When MoZnO₄ (space group C2/c, monoclinic) is calculated with r²SCAN+rVV10, the gap slope with pressure is -74.5 meV/GPa, the calculated gap slope with log volume is 3.11 eV, the calculated least direct gap slope with log volume is 3.70 eV and the hydrostatic bulk modulus is 41.7 GPa. When AlBiTeCl₄ (space group I-4, tetragonal) is calculated with r²SCAN+rVV10, the gap slope with pressure is -11.7 meV/GPa, the calculated gap slope with log volume is 0.20 eV, the calculated least direct gap slope with log volume is 0.30 eV and the hydrostatic bulk modulus is 17.1 GPa. When RuNbSb half-Heusler is calculated with DFT-r2SCAN, the gap slope with pressure is -4.0 meV/GPa, the calculated gap slope with log volume is 0.72 eV, the calculated least direct gap slope with log volume is 0.30 eV and the hydrostatic bulk modulus is 182 GPa. We ran r²SCAN+rVV10 on BiSbS₃ (space group Pnma, orthorhombic) and found that its gap slope with pressure is -101 meV/GPa, its calculated gap slope with log volume is 3.20 eV, its calculated least direct gap slope with log volume is 3.61 eV and its hydrostatic bulk modulus is 31.6 GPa. When BaSiP2 (space group I-42d) is calculated with r²SCAN+rVV10, the gap slope with pressure is -89.6 meV/GPa, the calculated gap slope with log volume is 4.97 eV, the calculated least direct gap slope with log volume is 4.97 eV and the hydrostatic bulk modulus is 55.5 GPa. We ran r²SCAN+rVV10 on CaBr₂·6H₂O (space group P321, trigonal) and found that its gap slope with pressure is 93.2 meV/GPa, its calculated gap slope with log volume is -2.37 eV, its calculated least direct gap slope with log volume is -2.37 eV and its hydrostatic bulk modulus is 25.4 GPa. We ran DFT-r2SCAN on sarabauite (CaSb₁₀O₁₀S₆) and found that its gap slope with pressure is -8.8 meV/GPa, its calculated gap slope with log volume is 0.24 eV, its calculated least direct gap slope with log volume is 0.37 eV and its hydrostatic bulk modulus is 27.3 GPa. We ran DFT-r2SCAN on Co₂₅Ba₆S₂₇ (space group P-1, triclinic) and found that its gap slope with pressure is -8.2 meV/GPa, its calculated gap slope with log volume is 0.41 eV, its calculated least direct gap slope with log volume is -0.11 eV, its log moment slope with log volume is 1.00 and its hydrostatic bulk modulus is 49.5 GPa. We ran DFT-r2SCAN on SnS₂ (space group Fd-3m, cubic) and found that its gap slope with pressure is -32.6 meV/GPa, its calculated gap slope with log volume is 1.45 eV, its calculated least direct gap slope with log volume is 0.72 eV and its hydrostatic bulk modulus is 44.5 GPa. Measurements on SnS2 (berndtite, P-3m1) find a bulk modulus of 29 GPa (single crystal, isothermal, linear P-V fit to 5 GPa, static compression). We ran r²SCAN+rVV10 on C₁₂H₆N₄ (space group P-1, triclinic) and found that its gap slope with pressure is -76.0 meV/GPa, its calculated gap slope with log volume is 0.84 eV, its calculated least direct gap slope with log volume is 0.61 eV and its hydrostatic bulk modulus is 11.0 GPa. We ran r²SCAN+rVV10 on Y₃AsTe₃ (space group P6₃/m, hexagonal) and found that its gap slope with pressure is -74.6 meV/GPa, its calculated gap slope with log volume is 2.56 eV, its calculated least direct gap slope with log volume is 2.70 eV and its hydrostatic bulk modulus is 34.3 GPa. When (N2H6)(HPO3F)2 (space group C2/c) is calculated with r²SCAN+rVV10, the gap slope with pressure is 77.5 meV/GPa, the calculated gap slope with log volume is -2.38 eV, the calculated least direct gap slope with log volume is -2.84 eV and the hydrostatic bulk modulus is 30.7 GPa. We ran DFT-r2SCAN on CuCa₂F₈ (space group C2/m, monoclinic) and found that its gap slope with pressure is -5.6 meV/GPa, its calculated gap slope with log volume is 0.40 eV, its calculated least direct gap slope with log volume is 0.26 eV, its log moment slope with log volume is 0.03 and its hydrostatic bulk modulus is 70.9 GPa. When La₂Si₃O₉ (space group C2/m, monoclinic) is calculated with DFT-r2SCAN, the gap slope with pressure is 26.5 meV/GPa, the calculated gap slope with log volume is -4.31 eV, the calculated least direct gap slope with log volume is -4.31 eV and the hydrostatic bulk modulus is 163 GPa. When Cs4Fe2S5 (space group P-1) is calculated with r²SCAN+rVV10, the gap slope with pressure is -46.5 meV/GPa, the calculated gap slope with log volume is 0.88 eV, the calculated least direct gap slope with log volume is 0.86 eV, the log moment slope with log volume is 0.11 and the hydrostatic bulk modulus is 19.0 GPa. We ran DFT-r2SCAN on GaAsO₃ (space group R3m, rhombohedral) and found that its gap slope with pressure is 115 meV/GPa, its calculated gap slope with log volume is -10.9 eV, its calculated least direct gap slope with log volume is -13.2 eV and its hydrostatic bulk modulus is 95.0 GPa.